Computed values

DFT-PBEsol predicts that neutral antisite gallium on the gold sublattice (Ga_{Au}) in AuInGa (#216) (24-atom supercell) has a mean density of states in a window of roughly ±0.4 eV centred on E_F of 0.326 states/eV per atom.